Hf-on-In substitutional defect near the amorphous HfO2/amorphous In3GaZn2O8 heterointerface, at a depth of 4.6 Å in amorphous In3GaZn2O8 from interface 1, 6-fold coordinated by O; HSE06 (remark: one site in one model; shallow levels aren't counted); stable charge across the gap of amorphous In3GaZn2O8: 1 e